Computed values

CdHg2Zn3Te6 (space group Cm) | Stillinger-Weber (force field) | Hill shear modulus: 18.69 GPa | isotropic Young's modulus in the Voigt–Reuss–Hill (VRH) scheme: 49.70 GPa | Voigt-Reuss-Hill Poisson ratio ν_VRH: 0.330 | isotropic aggregate V_P: 3.341 km s⁻¹ | aggregate shear-wave velocity V_S: 1.683 km s⁻¹ | elastic Debye temperature θ_D: 179.0 K
GeSc₂Te₄ (space group Cccm, no. 66) | PET-OMAD-S (machine-learned potential) | Hill shear modulus: 29.00 GPa | isotropic Young's modulus in the Voigt–Reuss–Hill (VRH) scheme: 72.33 GPa | highest Gamma-point phonon wavenumber of the calculated cell: 240.7 cm⁻¹ | ΔE relative to the I4̄m2 configuration: 14.42 meV atom⁻¹
NaNbS₂ (space group P6₃/mmc, no. 194) | DFT-PBE | Hill shear modulus: 48.51 GPa | isotropic Young's modulus in the Voigt–Reuss–Hill (VRH) scheme: 120.3 GPa | elastic stiffness coefficient c11: 162.8 GPa | elastic stiffness coefficient c12: 51.25 GPa | elastic stiffness coefficient c13: 36.99 GPa
TaWAl₁₀ (space group P312, no. 149) | SevenNet-l3i5 (machine-learned potential) | Hill shear modulus: 39.07 GPa | isotropic Young's modulus in the Voigt–Reuss–Hill (VRH) scheme: 106.2 GPa | elastic stiffness coefficient c11: 173.0 GPa | elastic stiffness coefficient c12: 111.7 GPa | elastic stiffness coefficient c13: 93.40 GPa | elastic stiffness coefficient c33: 190.3 GPa
In₆P₅As (space group C222, no. 21) | SevenNet-0 (machine-learned potential) | Hill shear modulus: 27.58 GPa | isotropic Young's modulus in the Voigt–Reuss–Hill (VRH) scheme: 71.02 GPa | Voigt-Reuss-Hill Poisson ratio ν_VRH: 0.288 | empirically predicted hardness H_V: 4.165 GPa | isotropic aggregate V_P: 4.415 km s⁻¹ | aggregate shear-wave velocity V_S: 2.411 km s⁻¹
fcc indium metal | MACE-MPA-0 (machine-learned potential) | Hill shear modulus: 3.27 GPa | isotropic Young's modulus in the Voigt–Reuss–Hill (VRH) scheme: 9.47 GPa | elastic stiffness coefficient c11: 31.07 GPa | elastic stiffness coefficient c12: 28.15 GPa | elastic stiffness coefficient c44: 5.58 GPa | Voigt-Reuss-Hill Poisson ratio ν_VRH: 0.446 [expt.: In (A6, I4/mmm): shear modulus = 3.68 GPa; In (I4/mmm): Poisson's ratio = 0.46 (298 K); In (face-centered tetragonal, I4/mmm): Young's modulus = 11 GPa (298 K)]
gallium(III) nitride (space group Fm3̄m, no. 225), at the lattice parameters of ScN | DFT-PBE | Hill shear modulus: 62.26 GPa | isotropic Young's modulus in the Voigt–Reuss–Hill (VRH) scheme: 150.1 GPa | elastic stiffness coefficient c11: 103.1 GPa | elastic stiffness coefficient c12: 75.86 GPa | elastic stiffness coefficient c44: 148.5 GPa | Voigt-Reuss-Hill Poisson ratio ν_VRH: 0.205 [expt.: unstrained GaN (P63mc): shear modulus = 118 GPa, Young's modulus = 295 GPa (nanoindentation), Poisson's ratio = 0.183 (298 K)]
Co3Pt3Fe2 (space group R3m) | MACE-MPA-0 (machine-learned potential) | Hill shear modulus: 66.65 GPa | isotropic Young's modulus in the Voigt–Reuss–Hill (VRH) scheme: 179.2 GPa | elastic stiffness coefficient c11: 344.0 GPa | elastic stiffness coefficient c12: 159.0 GPa | elastic stiffness coefficient c13: 115.9 GPa | elastic stiffness coefficient c33: 279.4 GPa
stannite CZGS | PET-MAD-S 1.6 (machine-learned potential) | Hill shear modulus: 32.62 GPa | isotropic Young's modulus in the Voigt–Reuss–Hill (VRH) scheme: 85.63 GPa | elastic stiffness coefficient c11: 100.8 GPa | elastic stiffness coefficient c12: 64.80 GPa | elastic stiffness coefficient c13: 62.50 GPa | elastic stiffness coefficient c33: 104.2 GPa
AgAuSn8 (space group C222) | SevenNet-0 (machine-learned potential) (remark: doubtful: it relaxed to a cell whose proportions differ from the given one's by over 8%) | Hill shear modulus: 6.84 GPa | isotropic Young's modulus in the Voigt–Reuss–Hill (VRH) scheme: 19.57 GPa | Voigt-Reuss-Hill Poisson ratio ν_VRH: 0.430 | isotropic aggregate V_P: 2.676 km s⁻¹ | aggregate shear-wave velocity V_S: 0.936 km s⁻¹ | elastic Debye temperature θ_D: 106.0 K
Ba₂MnNiO₆ (space group P4/mmm, no. 123) | MACE-MPA-0 (machine-learned potential) | Hill shear modulus: 66.89 GPa | isotropic Young's modulus in the Voigt–Reuss–Hill (VRH) scheme: 163.4 GPa | elastic stiffness coefficient c11: 181.3 GPa | elastic stiffness coefficient c12: 51.43 GPa | elastic stiffness coefficient c13: 61.64 GPa | elastic stiffness coefficient c33: 168.9 GPa
bct elemental tin (space group I4/mmm, no. 139) | SevenNet-l3i5 (machine-learned potential) (remark: doubtful: it relaxed to a cell whose proportions differ from the given one's by over 8%) | Hill shear modulus: 1.67 GPa | isotropic Young's modulus in the Voigt–Reuss–Hill (VRH) scheme: 4.96 GPa | Voigt-Reuss-Hill Poisson ratio ν_VRH: 0.482 | isotropic aggregate V_P: 2.629 km s⁻¹ | aggregate shear-wave velocity V_S: 0.487 km s⁻¹ | elastic Debye temperature θ_D: 54.63 K [expt.: Sn (I41/amd): transverse speed of sound = 1594 m/s, or 1.594 km/s (293 K); Sn (phase not stated): longitudinal speed of sound = 3.32 km/s (bulk (plate) velocity), Debye temperature = 195 K (0 K, calorimetric, low-temperature limit); Sn (tetragonal (white tin), I41/amd): Young's modulus = 53 GPa; Sn (tetragonal, I41/amd): shear modulus = 20.4 GPa (polycrystal), Poisson's ratio = 0.33 (298 K)]
elemental silicon-III | DFT-PBE (remark: doubtful) | Hill shear modulus: 66.18 GPa | isotropic Young's modulus in the Voigt–Reuss–Hill (VRH) scheme: 157.5 GPa | Voigt-Reuss-Hill Poisson ratio ν_VRH: 0.190 | empirically predicted hardness H_V: 9.993 GPa | isotropic aggregate V_P: 8.268 km s⁻¹ | aggregate shear-wave velocity V_S: 5.115 km s⁻¹ [expt.: Si (Fd-3m): shear modulus = 64.1 GPa, Young's modulus = 162 GPa, Vickers hardness = 1100 kgf/mm², longitudinal speed of sound = 8.43 km/s (approximate), transverse speed of sound = 5.5 km/s; Si (phase not stated): Poisson's ratio = 0.22 (single crystal, listed for {111} silicon)]
Sr₂ScNbO₆ (space group P4/mmm, no. 123) | DFT-PBE | Hill shear modulus: 84.72 GPa | isotropic Young's modulus in the Voigt–Reuss–Hill (VRH) scheme: 213.5 GPa | elastic stiffness coefficient c11: 308.8 GPa | elastic stiffness coefficient c12: 77.67 GPa | elastic stiffness coefficient c13: 72.29 GPa
Nb2Mo4IrPt (space group Pm) | PET-OMAD-S (machine-learned potential) | Hill shear modulus: 90.37 GPa | isotropic Young's modulus in the Voigt–Reuss–Hill (VRH) scheme: 241.8 GPa | Voigt-Reuss-Hill Poisson ratio ν_VRH: 0.338 | isotropic aggregate V_P: 5.399 km s⁻¹ | aggregate shear-wave velocity V_S: 2.671 km s⁻¹ | elastic Debye temperature θ_D: 356.7 K
IrCo₂ (space group P3m1, no. 156) | MACE-MPA-0 (machine-learned potential) | Hill shear modulus: 129.1 GPa | isotropic Young's modulus in the Voigt–Reuss–Hill (VRH) scheme: 332.6 GPa | Voigt-Reuss-Hill Poisson ratio ν_VRH: 0.288 | isotropic aggregate V_P: 5.599 km s⁻¹ | aggregate shear-wave velocity V_S: 3.054 km s⁻¹ | elastic Debye temperature θ_D: 438.1 K
Ce₂InO₂ (space group I4/mmm, no. 139) | SevenNet-0 (machine-learned potential) | Hill shear modulus: 36.50 GPa | isotropic Young's modulus in the Voigt–Reuss–Hill (VRH) scheme: 93.79 GPa | elastic stiffness coefficient c11: 120.3 GPa | elastic stiffness coefficient c12: 54.16 GPa | elastic stiffness coefficient c13: 49.22 GPa | elastic stiffness coefficient c33: 108.9 GPa
WMoN₂ (space group P3m1, no. 156) | PET-OMAD-S (machine-learned potential) | Hill shear modulus: 188.5 GPa | isotropic Young's modulus in the Voigt–Reuss–Hill (VRH) scheme: 481.1 GPa | elastic stiffness coefficient c11: 562.1 GPa | elastic stiffness coefficient c12: 233.6 GPa | elastic stiffness coefficient c13: 242.3 GPa | elastic stiffness coefficient c33: 671.1 GPa
β-strontium dibromide | MACE-MPA-0 (machine-learned potential) | Hill shear modulus: 8.11 GPa | isotropic Young's modulus in the Voigt–Reuss–Hill (VRH) scheme: 22.19 GPa | elastic stiffness coefficient c11: 58.04 GPa | elastic stiffness coefficient c12: 12.81 GPa | elastic stiffness coefficient c44: 3.40 GPa | Voigt-Reuss-Hill Poisson ratio ν_VRH: 0.367
CsRbSn₂Br₆ (space group P4/mmm, no. 123) | PET-OMat-S (machine-learned potential) | Hill shear modulus: 7.98 GPa | isotropic Young's modulus in the Voigt–Reuss–Hill (VRH) scheme: 21.02 GPa | elastic stiffness coefficient c11: 43.73 GPa | elastic stiffness coefficient c12: 7.08 GPa | elastic stiffness coefficient c13: 6.85 GPa | elastic stiffness coefficient c33: 43.36 GPa
HfNbC2 (space group Fd-3m) | MACE-MPA-0 (machine-learned potential) | Hill shear modulus: 193.3 GPa | isotropic Young's modulus in the Voigt–Reuss–Hill (VRH) scheme: 478.9 GPa | highest Gamma-point phonon wavenumber of the calculated cell: 675.5 cm⁻¹ | ΔE relative to the R3̄m configuration: 1.758 meV atom⁻¹
Nb3Mn3Al2 (space group R3m) | PET-OMat-S (machine-learned potential) | Hill shear modulus: 57.07 GPa | isotropic Young's modulus in the Voigt–Reuss–Hill (VRH) scheme: 149.8 GPa | elastic stiffness coefficient c11: 216.7 GPa | elastic stiffness coefficient c12: 90.51 GPa | elastic stiffness coefficient c13: 88.17 GPa | elastic stiffness coefficient c33: 228.7 GPa
L12 Pt₃Zn | PET-OMAD-S (machine-learned potential) | Hill shear modulus: 69.88 GPa | isotropic Young's modulus in the Voigt–Reuss–Hill (VRH) scheme: 189.0 GPa | elastic stiffness coefficient c11: 275.9 GPa | elastic stiffness coefficient c12: 182.7 GPa | elastic stiffness coefficient c44: 91.71 GPa | Voigt-Reuss-Hill Poisson ratio ν_VRH: 0.353
Rb2LiInCl6 (space group P4/mmm) | DFT-PBEsol | Hill shear modulus: 11.43 GPa | isotropic Young's modulus in the Voigt–Reuss–Hill (VRH) scheme: 29.14 GPa | elastic stiffness coefficient c11: 59.73 GPa | elastic stiffness coefficient c12: 13.44 GPa | elastic stiffness coefficient c13: 10.08 GPa